Task: estimate the MACE-MPA-0 (machine-learned potential) result for lanthanum-site yttrium (next to 10 Mg and 3 Pd) in Mg<sub>4</sub>La<sub>2</sub>PtPd in Amm2 (substitution level 1/6).
Answer: substitution energy 0.1 eV